Calculated properties

Crystal  Symmetry  Case  Functional  Remark  Result
Heusler Co2MnSi  Fm-3m  at 600 K  r²SCAN  -  cubic force at classical thermal amplitudes (% of harmonic) 18; 100 × τ_4ph⁻¹/τ_total⁻¹ for heat-carrying modes 15; percentage contribution of tunneling to thermal conductivity 2
α-ZrNI  -  -  r²SCAN+rVV10 and r²SCAN  -  mean longitudinal optical phonon energy 58 meV
tetragonal SnInCuSe4  I-4, #82  -  r²SCAN+rVV10  without LO-TO splitting  top zone-centre optical mode 229 cm^-1
Dy2TiO5  Pnma  -  r²SCAN  -  position of the strongest infrared absorption band 340 cm^-1; intensity of the strongest IR band 1487 km/mol; summed IR intensity ΣI_IR 7937 km/mol; highest polar LO phonon frequency 885 cm^-1
Na2ThF6  P321  -  r²SCAN  -  distance to the convex hull 0.0 meV atom⁻¹; atomization energy per atom 5.32 eV/atom; D_calc 5.54 g/cc; ΔH_f (incl. SOC) -3.836 eV/atom
tetragonal Fe4CaRbAs4  P4/mmm, #123  -  r²SCAN  In frozen waves, with the same functional and other k-points, the mode nearest to the one at 94 cm⁻¹ lies at 105, so that frequency is doubtful  percent change in lattice parameter a per 1% change in volume 0.25; percent expansion of the c axis for 1% volume expansion 0.49
rhombohedral Ga2Mg3S6  R3, #146  -  r²SCAN  without LO-TO splitting  top zone-centre optical mode 409 cm^-1
triclinic C12H2AgBr2N4  P-1, #2  electrons  r²SCAN+SOC  The undoped crystal's own electrons and holes change the coefficient by 10 μV/K or more up to 10¹⁸ per cm³ at 300 K, up to 10²⁰ at 600 K and up to 10²⁰ at 900 K, and the second set's often at heavier doping and lower temperature too. Those values, of which some even have their sign reversed, hang on the gap, and on giving electrons and holes the same relaxation time. r2SCAN usually makes a gap too narrow. HSE06 gives these bands a gap of 0.55 eV  thermoelectric power at 600 K and a carrier density of 1e+18 cm⁻³ 51 uV/K; thermoelectric power at 600 K and a carrier density of 1e+19 cm⁻³ -16 uV/K; thermoelectric power at 600 K and a carrier density of 1e+20 cm⁻³ -227 uV/K; thermoelectric power at 600 K and a carrier density of 1e+21 cm⁻³ -64 uV/K
monoclinic RuLuSr2O6  P21/c, #14  absolute temperature 300 K  r²SCAN  -  grain-interior phonon thermal conductivity parallel to a at 100 nm grain size 2.5 W/mK; b-axis lattice thermal conductivity of a single 100 nm grain 2.5 W/mK; κ_L along c in a single 100 nm grain 2.5 W/mK
monoclinic Y2Ba2O5  C2/m, #12  -  r²SCAN  -  ε_s 16.6
orthorhombic Al2BaTe2Se2  Cccm, #66  -  r²SCAN and r²SCAN+rVV10  -  highest polar LO phonon frequency 381 cm^-1
rhombohedral Ga3O7As  R3m, #160  -  r²SCAN  signs depend on the cell's orientation  e15 coefficient 0.27 C/m2; e22 coefficient 0.44 C/m2; e31 coefficient 0.36 C/m2; e33 coefficient 0.70 C/m2
triclinic Re3TlSe4Cl2  P-1, #2  absolute temperature 600 K  r²SCAN+rVV10  -  wavenumber below which modes carry 50% of the heat in a polycrystal with 100 nm grains 25 cm^-1; wavenumber below which modes carry 90% of the heat in a polycrystal with 100 nm grains 187 cm^-1
rhombohedral BaCO3  R3m, #160  -  r²SCAN  signs depend on the cell's orientation  r22^ion -1.24 pm/V; r33^ion 1.36 pm/V; r13^ion -0.58 pm/V; r51^ion -0.19 pm/V
monoclinic ScOI  C2/m, #12  -  r²SCAN+rVV10  -  closest Sc–O contact distance 2.07 Å; closest Sc–I contact distance 2.89 Å
C3H9Cl3GaOP  Cc  -  HSE06  -  electronic dielectric constant 2.44; refr. index 1.56; linear birefringence 0.019; reflectivity below the band gap 0.048; electronic polarizability 18.5 Å³ per formula unit